Computed values

| Crystal | Symmetry | Method | Bulk modulus [GPa] |
|---|---|---|---|
| KMg2BO3Cl2 | R32 | DFT-PBEsol | 30 |